Computed values

## InGaZnO4 in the amorphous state, In atom (with a share of the trapped electrons; neighbours O at 2.16, 2.35, 2.35 and 2.64 Å; nearest metal Ga at 3.28 Å; 3.98 Å from the defect) at interstitial H (charge -1; as a hydroxyl; nearest metals In at 2.4 Å, Zn at 2.5 Å, Ga at 2.6 Å, Zn at 2.9 Å and In at 3.0 Å)
r2SCAN results
remark: such values missed their lab check, which had only other elements; a learned potential made the glass; the structure isn't a minimum in HSE06; it may ionize in a larger cell; metals trap two of the electrons, and in HSE06 such forms are almost never as stable as charge +1
¹¹⁵In quadrupolar coupling constant C_Q: -188 MHz
asymmetry parameter η of the electric field gradient tensor: 0.53